DFT results

## H2S adsorbed on bare Nb(110), coverage 0.81 per nm², intact
rev-vdW-DF2 results
remark: at best metastable, as a reacted form is lower in r2SCAN+rVV10
shortest S(adsorbate)-Nb(surface) bond length: 2.54 Å